{"formula": "La2Rh3ZnSn4", "sg": "P-4m2", "xc": "r²SCAN", "electrons per atom (filled shells, La 5d)": 2.1, "band centre from the Fermi level (filled shells, La 5d) [eV]": -2.17, "electrons per atom (filled shells, La 4f)": 0.2, "band centre from the Fermi level (filled shells, La 4f) [eV]": -1.47, "electrons per atom (filled shells, Rh 4d)": 8.5, "band centre from the Fermi level (filled shells, Rh 4d) [eV]": -2.20}
{"formula": "tetragonal SrCr2O7 (strontium dichromate)", "sg": "P4_2/nmc, no. 137", "xc": "r²SCAN", "electrons per atom (filled shells, Cr 3d)": 3.9, "band centre from the valence band top (filled shells, Cr 3d) [eV]": -3.55, "electrons per atom (filled shells, O 2p)": 4.7, "band centre from the valence band top (filled shells, O 2p) [eV]": -2.02}
{"formula": "monoclinic Sc6Bi3Sb2Te", "sg": "C2/m, no. 12", "xc": "r2SCAN+rVV10", "electrons per atom (filled shells, Sb 5s)": 1.6, "band centre from the Fermi level (filled shells, Sb 5s) [eV]": -9.81, "electrons per atom (filled shells, Sb 5p)": 4.1, "band centre from the Fermi level (filled shells, Sb 5p) [eV]": -2.93, "electrons per atom (filled shells, Te 5s)": 1.7, "band centre from the Fermi level (filled shells, Te 5s) [eV]": -12.65}
{"formula": "LaPtGa4", "sg": "Cmcm", "xc": "r²SCAN", "electrons per atom (filled shells, La 5d)": 2.3, "band centre from the Fermi level (filled shells, La 5d) [eV]": -2.88, "electrons per atom (filled shells, La 4f)": 0.2, "band centre from the Fermi level (filled shells, La 4f) [eV]": -1.63, "electrons per atom (filled shells, Pt 5d)": 8.9, "band centre from the Fermi level (filled shells, Pt 5d) [eV]": -4.18}
{"formula": "sinkankasite (MnAl(HPO4)2(OH)·6H2O)", "xc": "r2SCAN+U+rVV10", "electrons per atom (filled shells, P 3p)": 1.1, "band centre from the valence band top (filled shells, P 3p) [eV]": -6.53, "electrons per atom (filled shells, O 2p)": 5.1, "band centre from the valence band top (filled shells, O 2p) [eV]": -4.53}
{"formula": "BaMg2In4Ga", "sg": "R-3m", "xc": "r²SCAN", "electrons per atom (filled shells, Ba 5p)": 6.0, "band centre from the Fermi level (filled shells, Ba 5p) [eV]": -14.01, "electrons per atom (filled shells, In 5s)": 1.4, "band centre from the Fermi level (filled shells, In 5s) [eV]": -4.95, "electrons per atom (filled shells, In 5p)": 2.4, "band centre from the Fermi level (filled shells, In 5p) [eV]": -2.54}
{"formula": "tetragonal SrMn2Ge2", "sg": "I4/mmm, no. 139", "xc": "r²SCAN", "electrons per atom (filled shells, Mn 3d)": 5.6, "band centre from the Fermi level (filled shells, Mn 3d) [eV]": -3.31, "electrons per atom (filled shells, Ge 4s)": 1.6, "band centre from the Fermi level (filled shells, Ge 4s) [eV]": -8.94, "electrons per atom (filled shells, Ge 4p)": 3.7, "band centre from the Fermi level (filled shells, Ge 4p) [eV]": -2.78}
{"formula": "Pb2IF3", "sg": "Cmcm", "xc": "r²SCAN", "electrons per atom (filled shells, F 2p)": 5.6, "band centre from the valence band top (filled shells, F 2p) [eV]": -3.70}
{"formula": "monoclinic RhPtBi6", "sg": "C2/m, no. 12", "xc": "r2SCAN+rVV10", "electrons per atom (filled shells, Bi 6p)": 3.1, "band centre from the Fermi level (filled shells, Bi 6p) [eV]": -3.10}
{"formula": "La3SbO7", "sg": "P-1", "xc": "r²SCAN", "electrons per atom (filled shells, Sb 5p)": 1.1, "band centre from the valence band top (filled shells, Sb 5p) [eV]": -3.97, "electrons per atom (filled shells, O 2p)": 4.9, "band centre from the valence band top (filled shells, O 2p) [eV]": -1.53}
{"formula": "tetragonal YPt2CuGa", "sg": "I-4m2, no. 119", "xc": "r²SCAN", "electrons per atom (filled shells, Ga 4s)": 1.3, "band centre from the Fermi level (filled shells, Ga 4s) [eV]": -6.94, "electrons per atom (filled shells, Ga 4p)": 2.3, "band centre from the Fermi level (filled shells, Ga 4p) [eV]": -3.93}
{"formula": "monoclinic La2Ir2Ge", "sg": "C2/c, no. 15", "xc": "r²SCAN", "electrons per atom (filled shells, Ge 4s)": 1.4, "band centre from the Fermi level (filled shells, Ge 4s) [eV]": -9.10, "electrons per atom (filled shells, Ge 4p)": 2.8, "band centre from the Fermi level (filled shells, Ge 4p) [eV]": -3.30}
{"formula": "monoclinic IrPd2Bi4", "sg": "C2/m, no. 12", "xc": "r²SCAN", "electrons per atom (filled shells, Bi 6p)": 3.1, "band centre from the Fermi level (filled shells, Bi 6p) [eV]": -3.21}
{"formula": "SnGeO4", "sg": "I41md", "xc": "r²SCAN", "electrons per atom (filled shells, Sn 5s)": 0.6, "band centre from the valence band top (filled shells, Sn 5s) [eV]": -7.01, "electrons per atom (filled shells, Sn 5p)": 0.9, "band centre from the valence band top (filled shells, Sn 5p) [eV]": -4.29, "electrons per atom (filled shells, Ge 4s)": 0.6, "band centre from the valence band top (filled shells, Ge 4s) [eV]": -8.10}
{"formula": "triclinic C12H34Cl6O14Tb2", "sg": "P-1, no. 2", "xc": "r2SCAN+rVV10", "electrons per atom (filled shells, O 2p)": 4.7, "band centre from the valence band top (filled shells, O 2p) [eV]": -3.90, "electrons per atom (filled shells, Cl 3p)": 5.6, "band centre from the valence band top (filled shells, Cl 3p) [eV]": -0.84}
{"formula": "monoclinic AuIn6Bi2", "sg": "P2/m, no. 10", "xc": "r2SCAN+rVV10", "electrons per atom (filled shells, Bi 6s)": 1.7, "band centre from the Fermi level (filled shells, Bi 6s) [eV]": -10.85, "electrons per atom (filled shells, Bi 6p)": 3.1, "band centre from the Fermi level (filled shells, Bi 6p) [eV]": -2.71}